Simulation summary

The (100) surface plane of Au<sub>2</sub>Cu<sub>2</sub>SnSb (I4mm) (slab thickness = 6.2 Å) was studied in DFT-r2SCAN (remark: doubtful), where its density of states within about 0.2 eV of the Fermi energy equals 0.355 states/eV per atom.
Within DFT-PBEsol, TiTa<sub>2</sub>Se<sub>4</sub> (C2/m) is found to have a volume per atom of 19 Å3/atom.
Within r2SCAN+rVV10, gallium at the silver position in CuAl2-type AgIn<sub>2</sub> (1 in every 8 substituted) is found to have a substitution energy of 0.2 eV.
Within DFT-r2SCAN, molybdenum at the copper position in orthorhombic SrCuO<sub>2</sub> (1 in every 8 substituted) (remark: doubtful: the run may have ended in a false, metastable or unconverged electronic or spin state) is found to have a spin polarization near the Fermi level of -11.20 % and a total spin magnetic moment of the cell of 1.499 μB.
Within DFT-HSE06, a neutral tantalum interstitial in Ta<sub>4</sub>Nb<sub>2</sub>C<sub>3</sub> (P31m) (27-site supercell) is found to have a density of states within about 0.4 eV of the Fermi energy of 0.276 states/eV per atom.
Within DFT (LDA), the (010) surface plane of Mg<sub>8</sub>Ag<sub>2</sub>In (Imm2) (slab thickness = 21.3 Å) is found to have a density of states within about 0.2 eV of the Fermi energy of 0.385 states/eV per atom.
The (010) surface plane of Ca<sub>2</sub>Pt<sub>2</sub>GaSn<sub>3</sub> (Cm) (slab thickness = 8.7 Å) was studied in DFT-r2SCAN, where its specific surface energy equals 0.9 J m⁻².
Within DFT-HSE06, a neutral Ti vacancy in TiMnO4 (P21/c) (36-atom cell) (remark: doubtful: the result may owe much to the strain of another method's geometry) is found to have a calculated largest eigenvalue gap in the neighborhood of the Fermi level of 0.952 eV and a calculated electronic gap between occupied and empty levels of 0.952 eV.
Within rev-vdW-DF2, TiSn<sub>2</sub>S<sub>6</sub> (P-31m) (remark: doubtful: the average over energy may be far from the value at the Fermi level itself, and can even change the other way) is found to have a density of states within about 0.4 eV of the Fermi energy of 0.270 states/eV per atom.
Mg<sub>2</sub>Sc<sub>6</sub>N (Fm-3m) was studied in DFT (LDA), where its density of states within about 0.2 eV of the Fermi energy equals 1.229 states/eV per atom.
S substituting for P in TaRhP (Pnma) (1 in 8) was studied in DFT-PBEsol, where its density of states within about 0.4 eV of the Fermi energy equals 0.556 states/eV per atom.
In experiments on bulk Pt0.5Ni0.5 (alloy, disordered fcc, Fm-3m), the band gap is 0 eV (a metal, no gap). The (11-20) surface plane of NiPt (P3m1) (slab thickness = 8.0 Å) was studied in DFT-PBEsol, where its calculated band gap E<sub>g</sub> equals 0.0 eV.
CaZn<sub>3</sub>Ge<sub>2</sub> (C2/m) was studied in PET-OMAD-S (machine-learned potential), where its formation energy from the elements equals -0.3 eV atom⁻¹.
ScGeBiTe<sub>4</sub> (R3m) was studied in DFT-HSE06, where its calculated lowest direct bandgap equals 1.105 eV and its m<sub>h</sub>* (harmonic average over directions) equals 0.206 m₀.
In<sub>3</sub>AlGaP<sub>2</sub>As<sub>3</sub> (Pm) was studied in DFT-r2SCAN, where its calculated band gap E<sub>g</sub> equals 0.7 eV.
Within PBEsol+DMFT, a freestanding sheet of Mg<sub>2</sub>MnI<sub>6</sub> (P-31m) (2 monolayers) is found to have a largest persistent d-electron local moment in the paramagnet of 4.869 μB and a maximum equal-time d-shell moment of 4.882 μB.
Within SevenNet-0 (machine-learned potential), a neutral missing aluminum atom (site 4 of 4) in Sc<sub>3</sub>HfAl<sub>8</sub> (Cm) (36-site supercell, all Δμ = 0 relative to the elemental phases) is found to have a defect formation energy of 1.1 eV.
The (010) surface of MgSbSe2I (C2/m) (4.0 Å film) was studied in HISS+SOC, where its calculated band gap E<sub>g</sub> equals 3.0 eV.
Within DFT-PBEsol, the (100) surface plane of WRhNi<sub>6</sub> (I4/mmm) (slab thickness = 7.3 Å) is found to have an average nearest-neighbour interatomic distance of 2.401 Å, an extent of the slab's atomic coordinates along the surface normal of 5.722 Å and a shortest interatomic distance d<sub>min</sub> of 2.366 Å.
Fe<sub>3</sub>Pt<sub>2</sub>Ni (P4/mmm) was studied in HISS, where its net spin moment equals 1.8 μ_B/atom.
Within SCAN+rVV10, Ga2Te4Se (C2/m) (remark: doubtful: the cell isn't fully relaxed) is found to have a formation energy from the elements of -0.2 eV atom⁻¹.
The (10-10) surface plane of La<sub>3</sub>In<sub>2</sub>Ga (P-3m1) (slab thickness = 14.1 Å) was studied in DFT-HSE06 (remark: doubtful: it includes the strain energy of another functional's geometry), where its specific surface energy equals 0.9 J m⁻².
Within DFT-HSE06, YCu3Ga2 (P63/mmc) is found to have a density of states within about 0.4 eV of the Fermi energy of 0.350 states/eV per atom.
AgInSeTe (Cc) was studied in DFT-r2SCAN, where its calculated band gap E<sub>g</sub> equals 0.4 eV.